Calculated properties

crystal & space group & method & relative energy E$_{rel}$ (reference: Pmc21 structure) [meV/atom] \\
\hline
Cd$_{2}$SeTe & No. 156 & MACE-MPA-0+D3(BJ) (machine-learned potential) & 8.40 \\